Formula	Space group	Theory	Density of states at the Fermi level [per eV per atom]
HfNiAl$_{3}$	Pnma, orthorhombic	DFT (r2SCAN)	0.36
RhV$_{3}$S$_{6}$	P-1, triclinic	DFT (r2SCAN)	0.059
Mg2Rh6N	Fm-3m	DFT (r2SCAN)	0.66
Ba4AgIn3	P4/mmm	DFT (r2SCAN)	0.71
TaV$_{2}$W$_{2}$	R-3m, rhombohedral	DFT (r2SCAN)	1.05
La$_{2}$Y$_{2}$Ru	C2/m, monoclinic	DFT (r2SCAN)	0.93
Sc$_{6}$FeRu$_{5}$	Immm, orthorhombic	DFT (r2SCAN)	0.59
BaSrZn$_{2}$Si$_{2}$	P-3m1, trigonal	DFT (r2SCAN)	0.21
Sr$_{11}$CaSb$_{9}$	Iba2, orthorhombic	r2SCAN+rVV10	0.35
Ca$_{2}$Pd$_{3}$GaAl$_{4}$	P-4m2, tetragonal	DFT (r2SCAN)	0.47
LaAu$_{9}$In$_{2}$	R-3m, rhombohedral	DFT (r2SCAN)	0.42
Sr3Cu9Si2	Immm	DFT (r2SCAN)	0.35
Ta$_{3}$C$_{2}$	R-3c, rhombohedral	DFT (r2SCAN)	0.50
SrCrN$_{2}$	Cmce, orthorhombic	DFT (r2SCAN)	0.14
Ca$_{6}$CuGa$_{5}$	Cmmm, orthorhombic	DFT (r2SCAN)	0.56
Pt$_{3}$Ga$_{2}$S$_{2}$	R-3m, rhombohedral	DFT (r2SCAN)	0.32